AM05 run on Cd7Se2Te5 (R3m), mercury-for-cadmium substitution (site 4 of 7), 1 out of 21 (remark: doubtful: it includes the strain energy of another functional's geometry) finished: energy of substitution = 0.5 eV
r2SCAN meta-GGA run on Li7Mn5O12 (P2/m), Fe substituting for Mn (site 1 of 3), 1 in 10 (remark: doubtful: the cell isn't fully relaxed) finished: energy of substitution = 2.1 eV
DFT-LDA run on strontium ruthenium zinc oxide (Sr2RuZnO6) (C2/m) finished: electronic density of states near the Fermi level (within about 0.4 eV) = 0.459 states/eV per atom, spin polarization near EF = 37.28 %, max. atomic spin moment ms = 1.062 Bohr magnetons
DFT (PBEsol) run on Al2GaPAs2 (Imm2) finished: volume = 22 Å3/atom
r2SCAN+D3(BJ) run on ZrSn4S4Se6 (P3m1), phosphorus-for-selenium substitution (site 4 of 6), 1 out of 18 finished: a-axis lattice constant = 3.743 Å, lattice constant c = 30.62 Å, mean distance between the dopant and its 3 nearest neighbours = 2.612 Å, ΔV/V (per-atom volumes) = -0.312 %
PET-MAD-S 1.6 (machine-learned potential) run on SrCu3Si2 (P63/mmc) (remark: without LO-TO splitting) finished: highest optical phonon frequency at Γ = 317 cm-1
r2SCAN+D3(BJ) run on titanium hafnium tantalum selenide (TiHf2TaSe8) (P2/m), vanadium-for-hafnium substitution (site 1 of 2), 1 out of 4 finished: energy of substitution = 2.2 eV
DFT-LDA run on Zr-Ag compound ZrAg2 (I4/mmm), (100) slab, slab thickness = 8.8 Å finished: vacuum work function = 4.3 eV